Calculated properties

RhPd₂Sb (space group #123) by DFT (r2SCAN) => cell volume per atom 15.8 Å^3/atom
Ga₂CuRh₄V (space group #123) by DFT (r2SCAN) => cell volume per atom 13.3 Å^3/atom
Tb₂O₂S (space group #164) by DFT (r2SCAN) => cell volume per atom 16.7 Å^3/atom
AcNiLiF₆ (space group #149) by r2SCAN+U => cell volume per atom 13.8 Å^3/atom
Ni₂Zr₃ (space group #71) by DFT (r2SCAN) => cell volume per atom 18.2 Å^3/atom
La8Sb5Te (space group I-4) by r2SCAN+rVV10 => cell volume per atom 32.2 Å^3/atom
HfScLa₂P₄ (space group #10) by DFT (r2SCAN) => cell volume per atom 22.5 Å^3/atom
Al₂La₃Ge₃ (space group #63) by DFT (r2SCAN) => cell volume per atom 24.1 Å^3/atom
AlPd₃Li (space group #63) by DFT (r2SCAN) => cell volume per atom 13.7 Å^3/atom
Mg₅Sc₃ (space group #229) by DFT (r2SCAN) => cell volume per atom 23.1 Å^3/atom
PdCa₂Sr (space group #62) by DFT (r2SCAN) => cell volume per atom 33.8 Å^3/atom
TlEuBr3 (space group Cmcm) by r2SCAN+rVV10 => cell volume per atom 33.9 Å^3/atom